Computed values

| Formula | Space group | System | Functional | Result |
|---|---|---|---|---|
| TiTaWRu3 | #156 | - | r2SCAN | density of states within about 0.2 eV of the Fermi energy 1.185 states/eV per atom; Drude plasma energy ħω_p averaged over directions 3.616 eV; Drude ħω_p (ab-plane component) 3.482 eV; Drude ħω_p (c-axis component) 3.870 eV; orientationally averaged ρλ figure of merit 10.12 10⁻¹⁶ Ω m²; basal-plane ρλ 10.89 10⁻¹⁶ Ω m² |
| CuTiF6 | #225 | - | LDA | density of states within about 0.2 eV of the Fermi energy 0.440 states/eV per atom; spin polarization near E_F -100 %; largest local spin magnetic moment μ_spin 0.771 μ_B |
| Ge2TeSe6 | #12 | in the unit cell of Sn2TeSe6 | rVV10 | density of states within about 0.2 eV of the Fermi energy 0.337 states/eV per atom |
| NbNiAs | #189 | - | MS2 | density of states within about 0.2 eV of the Fermi energy 0.568 states/eV per atom |